First-principles data

Task: estimate the r²SCAN result for the (0 1 0) orthorhombic La₃CS₂ surface (Fddd, no. 70) (La-terminated, with LaCS₂ beneath).
Answer: E_vac − E_F 2.19 eV

Task: estimate the HSE06 result for the (2 1 0) cubic Ba₂ZrTiO₆ surface (Fm3̄m, no. 225) (terminated by a half layer of Ba₂O₂, with ZrTiO₄ beneath, from the bulk band edges).
Answer: EA 2.71 eV

Q: What does r²SCAN give for the (112̄0) rhombohedral La₃Pt₄ surface (R3̄, no. 148) (terminated by a half layer of Pt, with La beneath)?
A: The shift of the outer Pt atoms toward the vacuum, relative to the slab midplane is -0.47 Å.

Q: What does r²SCAN give for the (100) surface of LaNiGa (P21/c) (ending in La over Ga)?
A: The E_vac − E_F is 2.92 eV.